Computed values

According to r²SCAN, a neutral Zn monovacancy (VZn) in monoclinic ZnCd3S2Te2 [Pm] (32-atom supercell) (remark: doubtful: the result may have an error that comes from the set-up or the analysis) has a mean radial shift ⟨Δr⟩ of the defect's first neighbours (negative if inward) of -0.041 angstrom. According to r²SCAN, a neutral vanadium-on-Rh antisite defect in cubic RhV7 [Im-3m] (32-atom supercell) has a mean radial shift ⟨Δr⟩ of the defect's first neighbours (negative if inward) of -0.023 angstrom and a maximum host-atom displacement Δr_max of 0.034 angstrom. According to PBEsol, a neutral Ti monovacancy (VTi) (site 1 of 3) in trigonal Al2CrTi3C2 [P3m1] (32-atom supercell) has a mean radial shift ⟨Δr⟩ of the defect's first neighbours (negative if inward) of 0.018 angstrom and a maximum host-atom displacement Δr_max of 0.063 angstrom. According to r²SCAN, a neutral N vacancy (site 4 of 6) in Sc4InAlN6 [Pmm2] (48-atom cell) has a mean radial shift ⟨Δr⟩ of the defect's first neighbours (negative if inward) of 0.040 angstrom and a maximum host-atom displacement Δr_max of 0.129 angstrom. According to r²SCAN, a neutral In monovacancy (VIn) (site 2 of 2) in rhombohedral ordered In0.5Ga0.5As [R3] (32-atom supercell) has a mean radial shift ⟨Δr⟩ of the defect's first neighbours (negative if inward) of -0.294 angstrom and a maximum host-atom displacement Δr_max of 0.797 angstrom. At the r²SCAN level, a neutral Ti monovacancy (VTi) (site 2 of 2) in orthorhombic Ti2HfSiO8 [Imm2] (48-atom supercell) (remark: doubtful: the cell's symmetry or starting geometry may have kept it from a lower structure) shows a mean radial shift ⟨Δr⟩ of the defect's first neighbours (negative if inward) of 0.249 angstrom and a maximum host-atom displacement Δr_max of 0.445 angstrom. At the r2SCAN+D3(BJ) level, a neutral S monovacancy (VS) (site 2 of 3) in triclinic Zr2Hf2S3Se5 [P1] (48-atom supercell) shows a mean radial shift ⟨Δr⟩ of the defect's first neighbours (negative if inward) of 0.372 angstrom and a maximum host-atom displacement Δr_max of 0.393 angstrom. At the r²SCAN level, a neutral Ag monovacancy (VAg) (site 2 of 3) in tetragonal CuAg3 [P4/nmm] (32-atom supercell) shows a mean radial shift ⟨Δr⟩ of the defect's first neighbours (negative if inward) of -0.028 angstrom and a maximum host-atom displacement Δr_max of 0.047 angstrom. According to r²SCAN, a neutral Tl-on-Sn antisite in Tl2Cu2SnSe4 [Fmm2] (36-atom cell) has a mean radial shift ⟨Δr⟩ of the defect's first neighbours (negative if inward) of 0.115 angstrom and a maximum host-atom displacement Δr_max of 0.121 angstrom. According to r²SCAN, a neutral O vacancy (5-fold site) in K3Mn2O8 [R-3m] (26-atom cell) has a mean radial shift ⟨Δr⟩ of the defect's first neighbours (negative if inward) of 1.079 angstrom and a maximum host-atom displacement Δr_max of 1.080 angstrom. According to r²SCAN, a neutral Ge-on-Pd antisite defect (GePd) (site 3 of 3) in orthorhombic Pd5RuGeSi2 [Amm2] (36-atom supercell) has a mean radial shift ⟨Δr⟩ of the defect's first neighbours (negative if inward) of -0.047 angstrom and a maximum host-atom displacement Δr_max of 0.482 angstrom. According to PBEsol, a neutral Sn monovacancy (VSn) (site 1 of 2) in triclinic Sn3Pb4Te7 [P-1] (28-atom supercell) has a mean radial shift ⟨Δr⟩ of the defect's first neighbours (negative if inward) of 0.017 angstrom and a maximum host-atom displacement Δr_max of 0.148 angstrom. At the PBEsol level, a neutral La monovacancy (VLa) (site 3 of 3) in monoclinic La4Sb3O4 [C2] (33-atom supercell) shows a mean radial shift ⟨Δr⟩ of the defect's first neighbours (negative if inward) of 0.371 angstrom and a maximum host-atom displacement Δr_max of 1.595 angstrom. According to r²SCAN, a neutral Sn-on-As antisite defect (SnAs) in tetragonal Sn2ZnCdAs4 [I-4] (40-atom supercell) has a mean radial shift ⟨Δr⟩ of the defect's first neighbours (negative if inward) of 0.127 angstrom and a maximum host-atom displacement Δr_max of 0.238 angstrom. At the r²SCAN level, a neutral Ag-on-Te antisite defect (AgTe) in hexagonal Ag2Rb2SeTe [P-6m2] (24-atom supercell) shows a mean radial shift ⟨Δr⟩ of the defect's first neighbours (negative if inward) of -0.008 angstrom and a maximum host-atom displacement Δr_max of 0.024 angstrom. At the r²SCAN level, a neutral Pd-on-Ni antisite defect (PdNi) (site 2 of 7) in orthorhombic Ni10PdCo [Imm2] (36-atom supercell) shows a mean radial shift ⟨Δr⟩ of the defect's first neighbours (negative if inward) of 0.049 angstrom and a maximum host-atom displacement Δr_max of 0.072 angstrom. According to r²SCAN, a neutral As-on-P antisite defect (AsP) (site 1 of 4) in trigonal GaIn5P4As2 [P3m1] (36-atom supercell) has a mean radial shift ⟨Δr⟩ of the defect's first neighbours (negative if inward) of 0.061 angstrom and a maximum host-atom displacement Δr_max of 0.070 angstrom. According to r²SCAN, a neutral Hg-on-Cd antisite defect (HgCd) (site 3 of 3) in monoclinic HgCd3Se2Te2 [Pm] (32-atom supercell) has a mean radial shift ⟨Δr⟩ of the defect's first neighbours (negative if inward) of 0.012 angstrom and a maximum host-atom displacement Δr_max of 0.025 angstrom. At the r²SCAN level, a neutral Ta monovacancy (VTa) (12-fold site) in tetragonal Ta5Sb4 [I4/m] (27-atom supercell) shows a mean radial shift ⟨Δr⟩ of the defect's first neighbours (negative if inward) of -0.038 angstrom and a maximum host-atom displacement Δr_max of 0.088 angstrom. At the r²SCAN level, a neutral N monovacancy (VN) (site 1 of 8) in rhombohedral InSc6YN8 [R3m] (48-atom supercell) shows a mean radial shift ⟨Δr⟩ of the defect's first neighbours (negative if inward) of 0.108 angstrom and a maximum host-atom displacement Δr_max of 0.112 angstrom. According to r²SCAN, a neutral Sc monovacancy (VSc) in cubic Mn4TiSc [F-43m] (24-atom supercell) (remark: doubtful) has a mean radial shift ⟨Δr⟩ of the defect's first neighbours (negative if inward) of 0.038 angstrom and a maximum host-atom displacement Δr_max of 0.059 angstrom. At the r²SCAN level, a neutral Si vacancy (next to 1 C) in Si4C3Sn [R3m] (32-atom cell) (remark: doubtful: the result may have an error that comes from the set-up or the analysis) shows a mean radial shift ⟨Δr⟩ of the defect's first neighbours (negative if inward) of -0.091 angstrom. According to r²SCAN, a neutral Bi monovacancy (VBi) in trigonal BiKS2 [P-3m1] (36-atom supercell) has a mean radial shift ⟨Δr⟩ of the defect's first neighbours (negative if inward) of 0.128 angstrom and a maximum host-atom displacement Δr_max of 0.350 angstrom. At the r²SCAN level, a neutral Hf-on-Zn antisite defect (HfZn) (site 1 of 3) in orthorhombic Zn3AuHf4 [Pmm2] (32-atom supercell) shows a mean radial shift ⟨Δr⟩ of the defect's first neighbours (negative if inward) of 0.056 angstrom and a maximum host-atom displacement Δr_max of 0.140 angstrom. At the r²SCAN level, a neutral Hf monovacancy (VHf) in monoclinic Ni4ZrHf2Si4 [C2/m] (33-atom supercell) shows a mean radial shift ⟨Δr⟩ of the defect's first neighbours (negative if inward) of -0.039 angstrom and a maximum host-atom displacement Δr_max of 0.152 angstrom. According to r²SCAN, a neutral lattice vacancy (VFe) (12-fold site) in A15 Fe [Pm-3n] (32-atom supercell) has a mean radial shift ⟨Δr⟩ of the defect's first neighbours (negative if inward) of 0.002 angstrom and a maximum host-atom displacement Δr_max of 0.014 angstrom. At the r²SCAN level, a neutral Ir vacancy (next to 12 Ir) in VIr7 [Fm-3m] (32-atom cell) shows a mean radial shift ⟨Δr⟩ of the defect's first neighbours (negative if inward) of -0.001 angstrom and a maximum host-atom displacement Δr_max of 0.008 angstrom. At the r²SCAN level, a neutral Cd monovacancy (VCd) in tetragonal CdO [I4/m] (24-atom supercell) shows a mean radial shift ⟨Δr⟩ of the defect's first neighbours (negative if inward) of 0.358 angstrom and a maximum host-atom displacement Δr_max of 0.956 angstrom. According to r²SCAN, a neutral Pd-on-Ti antisite defect (PdTi) in cubic PdIrTi6 [Pm-3] (32-atom supercell) has a mean radial shift ⟨Δr⟩ of the defect's first neighbours (negative if inward) of -0.005 angstrom and a maximum host-atom displacement Δr_max of 0.044 angstrom. According to r²SCAN, a neutral Mg monovacancy (VMg) in hexagonal AlAu2Y3Mg3 [P-62m] (27-atom supercell) has a mean radial shift ⟨Δr⟩ of the defect's first neighbours (negative if inward) of -0.245 angstrom and a maximum host-atom displacement Δr_max of 2.600 angstrom. According to r²SCAN, a neutral As monovacancy (VAs) (site 2 of 3) in triclinic AlGaAsSb [P1] (36-atom supercell) has a mean radial shift ⟨Δr⟩ of the defect's first neighbours (negative if inward) of -0.154 angstrom and a maximum host-atom displacement Δr_max of 1.030 angstrom. At the r²SCAN level, a neutral Al-on-Ag antisite defect (AlAg) in cubic Al2AgCo [Fm-3m] (32-atom supercell) shows a mean radial shift ⟨Δr⟩ of the defect's first neighbours (negative if inward) of 0.009 angstrom and a maximum host-atom displacement Δr_max of 0.084 angstrom.